Q: What does r2SCAN on r2SCAN+rVV10 geometries give for a Cl atom (bonded to B; one of 2 alike) of intact adsorbed BCl3 on β-Si₃N₄ (0001) with surface densities of 6.0 nm⁻² for OH and 6.0 nm⁻² for NH (adsorbed at a surface density of 0.67 × 10¹⁴ per cm²) (remark: the surface is metastable, as it has a lower form; a bond of the surface opens)?
A: The Bader effective charge of chlorine in the ground state is -0.72 e, the Bader charge on Cl in the core-hole state, including the charge of the hole is 0.04 e, the extra electrons in the adsorbate's Bader volumes with the core hole relative to the ground state (overestimate of charge transfer) is 0.12 and the initial-state ΔBE(Cl 2p3/2) range across like atoms (max − min) is 0.16 eV.

Q: What does rev-vdW-DF2 give for an ordered monolayer of the phosphonic acid C6H7O3P (R-PO(OH)2 → RPO3H* + H*, R = phenyl, H* on a surface anion) on clean RuO₂(110) surface (remark: this kind of calculation missed its lab check; r2SCAN+rVV10's magnetism here may be an artefact; at one density or more, not every molecule is bonded to the surface; at one density or more, protons moved, so the layer isn't quite the equation's product; at one density or more, without spin, though the layer may be magnetic)?
A: The optimal packing density among 2.55, 3.4 and 5.1 (lowest energy per molecule) is 2.55 molecules/nm².

Task: estimate the r2SCAN+rVV10//rev-vdW-DF2 result for SiHI₂ adsorbed on Si-terminated PtSi(011) (axes b < a < c) precovered with 17.7 Pt per nm² (lateral cell area: 1.58 nm²) (remark: the same calculation in rev-vdW-DF2 missed its lab check on clean surfaces; a pose with a barely broken bond is lower; an adsorbed state may be short-lived).
Answer: ΔE_form with HI, SiH₄ and H₂ gases as the energy reference -3.75 eV and coverage-induced change in adsorption energy from the clean surface (positive if weaker) -0.90 eV

Q: What does r2SCAN on HSE06 geometries give for Zr_Al in AlN (charge 0, spin 1/2, about Cs symmetry, nucleus: Zr with 5 N at 2.06 to 2.74 Å, part of the defect and with the most spin) (remark: not checked against measurements)?
A: The ⁹¹Zr quadrupole coupling constant CQ is -22.2 MHz.